[MACE-MPA-0 (machine-learned potential)] cubic CsNa2P in Fm-3m: formation energy per atom = -0.17 eV per atom
[SevenNet-0 (machine-learned potential)] rhombohedral ordered Mg0.5Zn0.5Se in R3m: formation energy per atom = -0.98 eV per atom
[MS0] trigonal In3AlN2As2 in P3m1: formation energy per atom = 0.05 eV per atom
[r²SCAN] rhombohedral B3Al5As3P5 in R3m: formation energy per atom = -0.31 eV per atom
[rSCAN] tetragonal Nb2N in P4_2/mnm (remark: doubtful: it includes the strain energy of another functional's geometry): formation energy per atom = -0.99 eV per atom; vs observed: Nb2N (phase not stated): formation enthalpy = -61.1 kcal/mol (298 K)
[MACE-MPA-0 (machine-learned potential)] orthorhombic BaMgS2 in Pmmn: formation energy per atom = -1.75 eV per atom
[MACE-MPA-0 (machine-learned potential)] CuInSi2O6 in R3: formation energy per atom = -2.07 eV per atom
[TM] trigonal CsCdBiBr6 in P-31c (remark: doubtful: it includes the strain energy of another functional's geometry): formation energy per atom = -1.22 eV per atom
[SevenNet-0 (machine-learned potential)] CdRhCl6 in R-3: formation energy per atom = -0.75 eV per atom
[HSE] ZnSi2O5 in C2/c (remark: doubtful: it includes the strain energy of another functional's geometry): formation energy per atom = -2.51 eV per atom
[GGA-PBEsol] tetragonal MgY3Al2 in P4/mmm: formation energy per atom = -0.34 eV per atom
[LDA] tetragonal Au5Cu3 in P4/mmm: formation energy per atom = -0.05 eV per atom
[r²SCAN] Ti4SnC2Se in P-6m2: formation energy per atom = -1.04 eV per atom
[RPA@r2SCAN] rhombohedral Sn3Se5Te in R3: formation energy per atom = -0.36 eV per atom
[HSE] tetragonal Ga4P3Bi in I-42m: formation energy per atom = -0.32 eV per atom
[r2SCAN+rVV10] rhombohedral Mo3S5Se in R3: formation energy per atom = -0.82 eV per atom
[HSE] Ti3V3C4 in P3m1: formation energy per atom = -0.67 eV per atom
[BLYP+D3] trigonal Cd4SnSiO8 in P3m1: formation energy per atom = -1.62 eV per atom
[r2SCAN-L] rhombohedral SbInPAs in R3m (remark: doubtful: it includes the strain energy of another functional's geometry): formation energy per atom = 0.06 eV per atom
[LDA] CrRuFe2P4 in Pm (remark: doubtful: it includes the strain energy of another functional's geometry): formation energy per atom = -0.67 eV per atom
[LDA] C4H6Cl10Si4 in P-1 (remark: doubtful: it includes the strain energy of another functional's geometry): formation energy per atom = -0.85 eV per atom
[PET-OMat-S (machine-learned potential)] tetragonal Mo4Ir in I4/m: formation energy per atom = 0.05 eV per atom
[LDA] SiGe in R3m (remark: doubtful: it includes the strain energy of another functional's geometry): formation energy per atom = 0.01 eV per atom
[GGA-PBEsol] orthorhombic LiZn2ScO4 in Ama2: formation energy per atom = -2.18 eV per atom
[MACE-MPA-0 (machine-learned potential)] hexagonal Ag6In2BiSb in P-6m2: formation energy per atom = 0.10 eV per atom
[MACE-MPA-0+D3(BJ) (machine-learned potential)] tetragonal Pb2ZrTiO6 in P4/mmm: formation energy per atom = -2.53 eV per atom
[GGA-PBEsol] orthorhombic PbPdPt2O6 in Cmmm: formation energy per atom = -0.72 eV per atom
[PET-OMat-S (machine-learned potential)] monoclinic La3Ru2Ge3 in C2/m: formation energy per atom = -0.60 eV per atom
[PET-OMat-S (machine-learned potential)] cubic Mo4Co4SiGe3 in P-43m: formation energy per atom = -0.09 eV per atom
[LAK] cubic InAlTe3 in Pm-3m: formation energy per atom = 0.09 eV per atom
[SCAN] monoclinic Cs2PbZn2S4 in C2/m (remark: doubtful: it includes the strain energy of another functional's geometry): formation energy per atom = -1.06 eV per atom
[SCAN] cubic NbCo2Pb in Fm-3m: formation energy per atom = 0.16 eV per atom